First-principles data

At the PBEsol level, Bi2AlFeO6 (space group R3) (under uniaxial strain of +3% in the [0001] direction) (remark: not the ground state) shows a maximum site-projected spin moment of 3.948 μB, a strain energy per atom of 4.555 meV atom⁻¹ and a uniaxial tensile stress (negative in compression) of 4.447 GPa.

At the HSE06 level, KLaFeTaO6 (space group P4mm) (remark: not the ground state) shows a maximum site-projected spin moment of 4.026 μB.

At the LDA level, SrBiFeMnO6 (space group R3) (under uniaxial strain of -3% in the [0001] direction) shows a maximum site-projected spin moment of 3.763 μB.

At the optB88-vdW level, NaMn2InTe4 (space group I-42m) shows a maximum site-projected spin moment of 4.247 μB.